N2H4* → 2 NH2* step on Rh(111) bearing an adlayer of 9.9 CO/nm², slab area 1.01 × 10⁻¹⁴ cm² per cell by r2SCAN+rVV10//rev-vdW-DF2 (remark: not checked against measurements; the slab's lower magnetic state isn't used) => reaction energy (each species adsorbed separately) -0.25 eV
CH2CHCHC* → CHCHCHC* + H* step on the (101) face of Al/Cu-terminated θ-CuAl2 by optB88-vdW//rev-vdW-DF2 (remark: not checked against measurements; the surface itself rearranges) => reaction energy (each species adsorbed separately) 0.26 eV
AlH3* + NiCl2* → AlH3Cl* + NiCl* step on the (10-11) surface of Ni2Al3 with Al termination by RPBE//rev-vdW-DF2 (remark: this method puts whole depositions too far uphill) => reaction energy (each species adsorbed separately) -0.19 eV
the reaction MoHCp2Cl* → MoCp2Cl* + H* on Mo(110) by r2SCAN+rVV10//rev-vdW-DF2 (remark: this method puts whole depositions too far uphill; an adsorbate's ring lies on the surface, and has nearly left its metal) => reaction energy (each species adsorbed separately) -0.05 eV
reaction of Ir(CH2CHCH2)* with H* forming Ir* and CH3CHCH2* on Ir(100) by rev-vdW-DF2 (remark: this method puts whole depositions too far uphill) => reaction energy (each species adsorbed separately) 0.54 eV
reaction Cu(P(CH3)3)(Cp)* → Cu(P(CH3)3)* + (Cp)* on Cu(111) by r2SCAN+rVV10//rev-vdW-DF2 (remark: this method puts whole depositions too far uphill) => reaction energy (each species adsorbed separately) -0.29 eV
chlorine loss from adsorbed SiHCl3 (SiHCl3* → SiHCl2* + Cl*) on the Si-terminated C54-TiSi2(111) slab carrying 3.7 preadsorbed N(CH3)2/nm², slab area 1.36 × 10⁻¹⁴ cm² per cell by RPBE//rev-vdW-DF2 (remark: not checked against measurements; the layer rearranges into a higher form than its reference, and a lower one may exist) => reaction energy (each species adsorbed separately) 0.61 eV
reaction Mo(N(CH3)2)4* + H* → Mo(N(CH3)2)3* + HN(CH3)2* on Mo/Si-terminated tetragonal MoSi2(110) by RPBE//rev-vdW-DF2 (remark: this method puts whole depositions too far uphill) => reaction energy (each species adsorbed separately) -1.60 eV
elementary step *SiCl3I → *SiCl3 + *I on the Ni/Si-terminated (010) facet of NiSi in the cell setting with b < a < c by RPBE//rev-vdW-DF2 (remark: not checked against measurements) => reaction energy (each species adsorbed separately) -1.03 eV
uncovered Co(0001) surface, reaction InMe3 → InMe2* + Me* (dissociative adsorption), slab model with a 0.84 nm² lateral cell by r2SCAN+rVV10 (remark: not checked against measurements) => reaction energy (from the separated reactants to the product) -2.52 eV, reaction energy (from the separated reactants to the product, at the best site found) -2.60 eV
glassy SiO_x at x = 1.75 (Si40O70 structural model), reaction Si-O + H2 → Si-H + H-O of one molecule with one Si-O bond, at one Si–O bond (1.65 Å) chosen for its low-lying transition state, where the attacked Si has 3 O and 1 Si neighbors and the leaving O has 2 Si neighbors and a bond angle of 135° by r2SCAN+rVV10 (remark: this method missed its lab check on reaction energies; the glass is a bond-switching model) => reaction energy (from the free gas and the empty glass, negative if favourable) 0.61 eV
GaF3(01-12) at its fivefold site, ligand transfer F* + BCl3 → Cl* + BFCl2, which hands Cl to a top Ga atom (originally bonded to 5 F; already with 1 Cl in place of as many F), periodic surface cell, 2.01 nm² in area by r2SCAN+rVV10 (remark: not checked against measurements; other bonds change too) => reaction energy (from the separated reactants to the adsorbed products, before desorption) -1.18 eV
reaction CH3OH* → CH3O* + H* on Ru(0001) precovered with 1.3 hfac per nm², 1.59 nm² cell, hfac: hexafluoroacetylacetonate by r2SCAN+rVV10//rev-vdW-DF2 (remark: not checked against measurements) => reaction energy (each species adsorbed separately) -0.48 eV
the reaction Al(CH3CH(CH2)CH3)3Cl* + RuCl3* → Al(CH3CH(CH2)CH3)2Cl* + Ru(CH3CH(CH2)CH3)Cl3* on Al/Ru-terminated RuAl(110) by optB88-vdW//rev-vdW-DF2 (remark: this method puts whole depositions too far uphill) => reaction energy (each species adsorbed separately) -1.63 eV
OH-terminated amorphous SiO2 (4.1 OH nm⁻²), reaction O-H* + O-Si(OH)3* → (O)2Si(OH)2* + H2O (condensation; following O-H* + SiCl4 → O-SiCl3* + HCl and then O-SiCl3* + H2O → O-SiCl2(OH)* + HCl and then O-SiCl2(OH)* + H2O → O-SiCl(OH)2* + HCl and then O-SiCl(OH)2* + H2O → O-Si(OH)3* + HCl; the grafted Si is bonded to one O of the surface), simulation box cross-sectional area: 1.45 nm2 by RPBE//r2SCAN+rVV10 (remark: not checked against measurements; one patch of a glass that a learned potential made) => reaction energy (to the separated products) 0.47 eV, reaction energy (to the separated products, at the best site found) 0.32 eV, reaction energy (to the adsorbed products, before desorption) 0.21 eV, desorption energy of the gaseous product 0.26 eV
Ge(111) with one Br on each top Ge atom, etch step (*Ge)3GeBr + Cl2(g) → (*Ge)2GeBrCl + *GeCl (Cl2 breaking the Ge-Ge back bond), periodic surface cell, 1.25 nm² in area by RPBE//r2SCAN+rVV10 (remark: not checked against measurements; an adsorbed atom ends beneath the surface) => reaction energy (from the separated reactants to the product, at the best site found) 2.02 eV